Computed values

When the α-PbO2-type SnO₂(001) surface (Pbcn, No. 60) (film 13.1 angstroms in thickness) is calculated with DFT (r2SCAN), the surface energy is 1.7 J/m².

When the orthorhombic HfTaNbC₃(100) surface (Imm2, No. 44) (film 9.5 angstroms in thickness) is calculated with DFT-PBEsol, the work function is 3.9 eV.

When a vanadium-on-Ti substitution (site 1 of 2) in orthorhombic HfWTi₂O₈ (Pmm2, No. 25) (1/4 substitution) is calculated with DFT-PBEsol, the substitution energy is 2.8 eV.

When neutral V_Si in A15 Mo₃Si (Pm3̄n, No. 223) (Si-rich limit, 32-atom supercell) is calculated with DFT (LDA) (remark: doubtful: it includes the strain energy of another functional's geometry), the defect formation energy is 4.0 eV.